Formula	Case	Theory	Remark	Infrared band strength per cell for out-of-plane polarisation [km/mol]
clean Si(100)-p(2×2) with buckled dimers	band of the C-H stretch of CH2 bonded to C and N (the higher in wavenumber of 2 such; 2 modes per cell) at the reacting site after the step Hf(NEtMe)4 → Hf(NEtMe)3* + NEtMe*, supercell cross-section 1.2 nm²	GGA-PBEsol	not checked against measurements; the product may have lower forms	1.7